* rhombohedral BaPdInAl in R3m: r2SCAN (remark: doubtful) c-axis resistivity–mean free path product 27.51 10⁻¹⁶ Ω m²